DFT results

Sc2PBi in R-3m, neutral oxygen interstitial defect, 28-atom host supercell by HSE06 -> density of states within about 0.4 eV of the Fermi level 0.324 states/eV per atom
Cr3N in P312, neutral chromium antisite on the nitrogen site, 24-atom host supercell by PBEsol -> density of states within about 0.4 eV of the Fermi level 0.968 states/eV per atom
Zn2BaSb2 in P-3m1 by r2SCAN -> density of states within about 0.4 eV of the Fermi level 0.055 states/eV per atom
YSc2Zn in P4mm, neutral H interstitial, 32-atom cell by vdW-DF2 -> density of states within about 0.4 eV of the Fermi level 1.351 states/eV per atom
HfPtGa in P-62c, Sn substituting for Ga, 1 in 12 by r²SCAN+SOC -> density of states within about 0.4 eV of the Fermi level 0.261 states/eV per atom
YPt5Pd2 in Pbam, Au substituting for Pd, 1 in 8 by HSE06 -> density of states within about 0.4 eV of the Fermi level 0.641 states/eV per atom
La2AgSi in P21/m, neutral Ag vacancy, 32-atom cell by TM -> density of states within about 0.4 eV of the Fermi level 1.014 states/eV per atom
ordered Sn0.3125Ge0.5625Si0.125 in Cm by LDA -> density of states within about 0.4 eV of the Fermi level 0.097 states/eV per atom
Nb3Si2 in P4/mbm, nickel-for-niobium substitution (6-fold site), 1 out of 18 by PBEsol -> density of states within about 0.4 eV of the Fermi level 0.519 states/eV per atom
Sn3Y10Te3 in P-62m, neutral yttrium vacancy defect (next to 3 Sn, 3 Te and 2 Y), 32-atom host supercell by r2SCAN -> density of states within about 0.4 eV of the Fermi level 0.676 states/eV per atom
InNb4C2O in P-6m2, neutral niobium vacancy defect (6-fold site), 32-atom host supercell by TM (remark: doubtful: the average over energy may be far from the value at the Fermi level itself, and can even change the other way) -> density of states within about 0.4 eV of the Fermi level 0.401 states/eV per atom
Hf2ScSi2 in P4/mbm, arsenic-for-silicon substitution, 1 out of 12 by r2SCAN -> density of states within about 0.4 eV of the Fermi level 0.725 states/eV per atom